Computed values

DFT (r2SCAN) gives an O atom (bonded to 2 Ga and 1 Zn; 2.73 Å from the defect) at an O vacancy holding two H (charge +2; as one H on metal and a hydroxyl; the missing O was bonded to 2 Ga and 1 Zn; nearest metals Ga at 1.5 Å, Zn at 2.4 Å, Ga at 2.5 Å, Zn at 3.1 Å and Zn at 3.3 Å) in amorphous Ga-Zn oxide (Ga:Zn = 1:1) (remark: such values missed their lab check; a learned potential made the glass) an electric quadrupole coupling constant C_Q of the O-17 nucleus of 4.35 MHz and an electric field gradient asymmetry parameter of 0.23.

rev-vdW-DF2 gives HF adsorbed on Al-terminated Ni2Al3(10-11) a shortest adsorbate-to-substrate F–Al bond distance of 2.14 Å and a F–H bond length in the adsorbate of 0.99 Å.